Simulation summary

r²SCAN+rVV10 gives Tl2PuGeTe4 [P2/m] a centroid of the occupied Te 5p PDOS (E_F = 0) of -2.07 eV.